Simulation summary

C$_{2}$H$_{4}$N$_{8}$O$_{2}$Zn in C2/c, No. 15
functional: r2SCAN+rVV10
C$_{11}$: 52.3 GPa
C$_{12}$: 42.4 GPa
C$_{13}$: 38.8 GPa
C$_{22}$: 76.1 GPa
C$_{23}$: 40.6 GPa
C$_{33}$: 60.9 GPa

C1 Mn1 Na1 O7 P1 in P2$_{1}$, No. 4
functional: r2SCAN+U
cell volume per atom: 13 Å³/atom

BiMgO2F in P4mm
functional: r2SCAN
V$_{zz}$ at the Bi nucleus: -32.4 ×10²¹ V/m²
η$_{Q}$(Bi): 0.00
size of the Bi NMR quadrupolar coupling C$_{Q}$: 331 MHz
highest nuclear quadrupole resonance frequency of bismuth: 55.1 MHz
V$_{zz}$ at the Mg nucleus: 0.95 ×10²¹ V/m²
η$_{Q}$(Mg): 0.00

Ca6Zn16N in Im-3m
functional: r2SCAN
remark: metallic, and in good metals electrons carry most of the heat
Pugh ratio (K/G): 2.13
speed of longitudinal sound waves: 4.46 km/s
transverse sound velocity: 2.40 km/s
Debye-averaged speed of sound: 2.68 km/s
Θ$_{D}$: 305 K
amorphous limit of the lattice thermal conductivity: 0.76 W/(m·K)

Ce1 In1 Ru1 in C2/m, No. 12
functional: r2SCAN
imaginary part of the interband dielectric function at 3 eV: 16
imaginary part of the interband dielectric function at 5 eV: 9.3

Ag1 In1 Rh1 Sc1 in F$\bar{4}$3m, No. 216
functional: r2SCAN
average QTAIM charge of Sc: 1.59 e
average QTAIM charge of Rh: -1.25 e
average QTAIM charge of Ag: -0.60 e
average QTAIM charge of In: 0.26 e

CsPb2VBr8 in P-1
functional: r2SCAN+U+rVV10
magnetic moment: 0.0 μB per atom

Cr1 Ga1 V4 in C2/m, No. 12
functional: r2SCAN
remark: metallic, and in good metals electrons carry most of the heat
Pugh ratio (K/G): 1.57
speed of longitudinal sound waves: 5.84 km/s
transverse sound velocity: 3.43 km/s
Debye-averaged speed of sound: 3.80 km/s
Θ$_{D}$: 475 K
amorphous limit of the lattice thermal conductivity: 1.2 W/(m·K)

Ag6 Au1 In1 in P4/mmm, No. 123
functional: r2SCAN
V$_{zz}$ at the In nucleus: -0.38 ×10²¹ V/m²
η$_{Q}$(In): 0.00
size of the In NMR quadrupolar coupling C$_{Q}$: 7.16 MHz
highest nuclear quadrupole resonance frequency of indium: 1.19 MHz

Y2TiIr2 in C2/c
functional: r2SCAN
imaginary part of the interband dielectric function at 0.5 eV: 74
imaginary part of the interband dielectric function at 0.75 eV: 53
imaginary part of the interband dielectric function at 1 eV: 34
imaginary part of the interband dielectric function at 1.25 eV: 27
imaginary part of the interband dielectric function at 1.5 eV: 23
imaginary part of the interband dielectric function at 2 eV: 18

Ga9 Mg3 Zn2 in Immm, No. 71
functional: r2SCAN
resistivity × MFP, worst axis: 15.5 ×10⁻¹⁶ Ω m²

Cs2 F6 K1 Tl1 in Fm$\bar{3}$m, No. 225
functional: r2SCAN
shear modulus: 16.0 GPa
Young modulus: 41.6 GPa
Poisson's ratio: 0.30
D$_{calc}$: 4.99 g/cc
B: 35.4 GPa
A^U: 1.2

As2 Ni1 Sc1 in P4/nmm, No. 129
functional: r2SCAN
Sc 3d projected DOS at the Fermi level (states/eV per Sc atom): 0.79
Ni 3d projected DOS at the Fermi level (states/eV per Ni atom): 1.33
As 4s projected DOS at the Fermi level (states/eV per As atom): 0.027
As 4p projected DOS at the Fermi level (states/eV per As atom): 0.45

La2 Mg1 Ni2 in Cmmm, No. 65
functional: r2SCAN
average QTAIM charge of La: 1.14 e
average QTAIM charge of Mg: 0.14 e
average QTAIM charge of Ni: -1.21 e

Cl2 Cu1 F2 K2 in Cmce, No. 64
functional: r2SCAN with spin–orbit coupling
Cu orbital moment for magnetization along the a axis: 0.043 Bohr magnetons
Cu orbital magnetic moment (spin quantization axis along c): 0.049 Bohr magnetons

Ca1 O6 Os1 Ra1 in P312, No. 149
functional: r2SCAN
nearest-neighbour bond length d(Os–O): 1.85 Å
nearest-neighbour bond length d(Ca–O): 2.29 Å
nearest-neighbour bond length d(Ra–O): 2.77 Å